Computed values

Na3Ce2CrS6 (C2/m) was studied in DFT-r2SCAN, where its net spin moment equals 0.42 μ_B/atom.
Within r²SCAN+rVV10, Rb4KCe3Se8 (R-3m) is found to have a transport spin polarization Pt of 100 %.
RbV2TeO8 (P-3) was studied in DFT-r2SCAN, where its net spin moment equals 0.00 μ_B/atom.
Within r²SCAN shifted to the HSE06 gap, YCu2InO4 (P-3m1) is found to have a theoretical absorption onset energy minus bandgap of 1.17 eV, an energy at which direct absorption first reaches 10 per micrometre of 4.67 eV, an α_direct at λ = 589 nm of 0.00 per μm and a limiting efficiency of a 0.5-micrometre-thick solar cell based on the direct absorption spectrum of 3.2 %.